DFT results

HSE06 ΔSCF on r²SCAN+rVV10 geometries gives a C atom (bonded to 3 H and Al; one of 2 alike) of intact adsorbed AlMe2(OiPr) on clean amorphous InGaZnO4 surface (surface concentration Γ = 0.86 nm⁻²) (remark: its lab check passed, but had no case like this; one small patch, and a learned potential made the glass) an EB(C 1s) (adsorbate-free surface E_vac = 0, calibrated to one experimental line) of 288.85 eV.

PBEsol ΔSCF on r²SCAN+rVV10 geometries gives a C atom (in CH3; bonded to 3 H, and to Al and 2 Ni of the surface) of reacted InMe3 (split into C2H6In (on Al and Ni) and CH3 (on Al and Ni)) on clean NiAl(110) surface (surface concentration Γ = 1.08 nm⁻²) (remark: its lab check passed, but had no case like this; other products may be lower) an EB(C 1s) (EF = 0, calibrated to one experimental line) of 284.16 eV.

HSE06 ΔSCF on r²SCAN+rVV10 geometries gives a C atom (in C7H11HfN; bonded to 3 H and N; one of 2 alike) of the adsorbed product of the step O-H* + O-Hf(C5H5)(NMe2)2* → (O)2Hf(C5H5)(NMe2)* + HNMe2 (earlier: HfCp(NMe2)3 binds at O-H and loses NMe2 as HNMe2) on amorphous SiO2 with 4.1 OH per nm² (coverage 0.69 per nm²) (remark: its lab check passed, but had no case like this; one small patch, and a learned potential made the glass; the surface is metastable, as it has a lower form; the product may have lower forms) an EB(C 1s) (adsorbate-free surface E_vac = 0, calibrated to one experimental line) of 291.29 eV.

RPBE ΔSCF on r²SCAN+rVV10 geometries predicts that a C atom (in CH3; bonded to 3 H, and to 2 Rh of the surface) of reacted GaMe3 (split into CH3Ga (on Rh) and 2 × CH3 (on Rh)) on bare Rh(111) (coverage 1.01 per nm²) (remark: its lab check passed, but had no case like this; other products may be lower) has an EB(C 1s) (EF = 0, calibrated to one experimental line) of 283.85 eV.

PBEsol ΔSCF on r²SCAN+rVV10 geometries predicts that a C atom (bonded to H and 2 C, and to 2 W of the surface; one of 2 alike) of intact adsorbed pyrrole on bare W(110) (coverage 0.88 per nm²) (remark: its lab check passed, but had no case like this) has an EB(C 1s) (EF = 0, calibrated to one experimental line) of 284.49 eV.

r²SCAN ΔSCF on r²SCAN+rVV10 geometries gives a C atom (bonded to H and 2 C; one of 5 alike) of intact adsorbed aniline on F-terminated m-HfO2(-111) (18.3 F nm⁻²) (surface concentration Γ = 0.76 nm⁻²) (remark: its lab check passed, but had no case like this; the surface is metastable, as it has a lower form; a bond of the surface opens) an EB(C 1s) (adsorbate-free surface E_vac = 0, calibrated to one experimental line) of 290.76 eV.

r²SCAN ΔSCF on r²SCAN+rVV10 geometries gives a C atom (in C9H24NO3Si, which has no bond to the surface; bonded to 2 H, N and C) of reacted (3-aminopropyl)triethoxysilane (turned into C9H24NO3Si (with H from the slab, with no bond to the surface)) on H-covered Ru(0001) (θ = 1 ML, fcc sites) (surface concentration Γ = 0.63 nm⁻²) (remark: its lab check passed, but had no case like this; other products may be lower; the hole is probably overscreened in this small cell) an EB(C 1s) (EF = 0, calibrated to one experimental line) of 287.38 eV.

r²SCAN ΔSCF on r²SCAN+rVV10 geometries predicts that a C atom (bonded to 3 H and Pt; 6.3 Å above the adsorbate-free surface's top heavy atom) of intact adsorbed Pt(MeCp)Me3 on pristine CoSi2(111) terminated by a complete Si–Co–Si triple layer (surface concentration Γ = 0.91 nm⁻²) (remark: its lab check passed, but had no case like this; a charge-transfer final state, so the main line may lie higher) has an EB(C 1s) (EF = 0, calibrated to one experimental line) of 284.21 eV.

r²SCAN ΔSCF on r²SCAN+rVV10 geometries predicts that a C atom (in C14H17Ru; bonded to H, 2 C and Ru; one of 4 alike) of reacted Ru(EtCp)2 (split into C14H17Ru (on Ir) and H (on Ir)) on clean Ir(111) surface (surface concentration Γ = 0.98 nm⁻²) (remark: its lab check passed, but had no case like this; other products may be lower; a charge-transfer final state, so the main line may lie higher) has an EB(C 1s) (EF = 0, calibrated to one experimental line) of 284.53 eV.

PBEsol ΔSCF on r²SCAN+rVV10 geometries predicts that a C atom (in C2H3O; bonded to O and C, and to N of the surface) of reacted acetic acid (split into C2H3O (on N and Si) and OH (on Si)) on adsorbate-free β-Si3N4(0001) (surface concentration Γ = 0.67 nm⁻²) (remark: its lab check passed, but had no case like this; the surface is metastable, as it has a lower form; other products may be lower; less sure, as electrons probably drifted into a level that the hole pulls down) has an EB(C 1s) (adsorbate-free surface E_vac = 0, calibrated to one experimental line) of 293.73 eV.

RPBE ΔSCF on r²SCAN+rVV10 geometries predicts that a C atom (bonded to 3 H and In; C-In 2.22 Å) of intact adsorbed InMe3 on O(2×1)/Mo(110) with threefold-hollow adsorption at θ_O = 0.5 (surface concentration Γ = 0.89 nm⁻²) (remark: its lab check passed, but had no case like this; at best metastable, as a reacted form is lower) has an EB(C 1s) (EF = 0, calibrated to one experimental line) of 282.74 eV.

r²SCAN ΔSCF on r²SCAN+rVV10 geometries gives a C atom (in C12H30HfN3; bonded to 3 H and C; one of 6 alike) of the adsorbed product of the step Si-H* + Hf(NEt2)4 → Si-Hf(NEt2)3* + HNEt2 on H/Si(100)-(2×1) (1 ML, one H per dimer atom) (surface concentration Γ = 0.85 nm⁻²) (remark: its lab check passed, but had no case like this; the product may have lower forms) an EB(C 1s) (adsorbate-free surface E_vac = 0, calibrated to one experimental line) of 289.88 eV.